First-principles data

Within SevenNet-l3i5 (machine-learned potential), In6AlAs6Sb (R3m) is found to have a shear modulus (VRH average) of 20.61 GPa, a VRH Young's modulus of 54.18 GPa, an elastic stiffness c11 of 78.12 GPa, an elastic stiffness c12 of 35.19 GPa, an elastic stiffness c13 of 31.65 GPa and an elastic stiffness c33 of 84.55 GPa.
BiTa3KCs3O12 (R-3m) was studied in MACE-MPA-0 (machine-learned potential), where its shear modulus (VRH average) equals 85.04 GPa, its VRH Young's modulus equals 198.5 GPa, its highest Gamma-point phonon wavenumber of the calculated cell equals 715.2 cm-1, its polycrystalline Poisson's ratio ν (Hill average) equals 0.167, its v_L (polycrystal) equals 5.239 km/s and its v_t (polycrystal) equals 3.312 km/s.
Within PET-OMat-S (machine-learned potential), In2Ag2Te3Se (Pc) is found to have a shear modulus (VRH average) of 12.99 GPa, a VRH Young's modulus of 34.90 GPa, a highest Gamma-point phonon wavenumber of the calculated cell of 183.0 cm-1, an enthalpy of mixing ΔH_mix from the Pna21 end members AgInSe2 and AgInTe2 of 3.148 meV per atom, a polycrystalline Poisson's ratio ν (Hill average) of 0.343 and a v_L (polycrystal) of 3.108 km/s.
Within MACE-MPA-0 (machine-learned potential), Ir2Sr3BaO9 (P-3m1) is found to have a shear modulus (VRH average) of 42.04 GPa, a VRH Young's modulus of 107.3 GPa, an elastic stiffness c11 of 127.0 GPa, an elastic stiffness c12 of 51.70 GPa, an elastic stiffness c13 of 56.24 GPa and an elastic stiffness c33 of 136.5 GPa.
AgTeI (C2/m) was studied in GGA-PBEsol, where its shear modulus (VRH average) equals 12.43 GPa, its VRH Young's modulus equals 32.00 GPa, its polycrystalline Poisson's ratio ν (Hill average) equals 0.287, its v_L (polycrystal) equals 2.523 km/s and its v_t (polycrystal) equals 1.380 km/s.
PtZr5 (Cmmm) was studied in EAM (force field) (remark: doubtful: it relaxed to a cell whose proportions differ from the given one's by over 8%), where its shear modulus (VRH average) equals 23.30 GPa, its VRH Young's modulus equals 65.36 GPa, its highest Gamma-point phonon wavenumber of the calculated cell equals 210.0 cm-1, its polycrystalline Poisson's ratio ν (Hill average) equals 0.403, its v_L (polycrystal) equals 4.187 km/s and its v_t (polycrystal) equals 1.690 km/s.
Mo3Nb (R-3m) was studied in PET-MAD-S 1.6 (machine-learned potential), where its shear modulus (VRH average) equals 83.35 GPa, its VRH Young's modulus equals 214.9 GPa, its elastic stiffness c11 equals 275.6 GPa, its elastic stiffness c12 equals 107.7 GPa, its elastic stiffness c13 equals 124.0 GPa and its elastic stiffness c33 equals 264.2 GPa.
ZnPd2Ta (P4/mmm) was studied in PET-OMat-S (machine-learned potential), where its shear modulus (VRH average) equals 69.42 GPa, its VRH Young's modulus equals 183.2 GPa, its elastic stiffness c11 equals 286.4 GPa, its elastic stiffness c12 equals 107.0 GPa, its elastic stiffness c13 equals 128.4 GPa and its elastic stiffness c33 equals 226.1 GPa.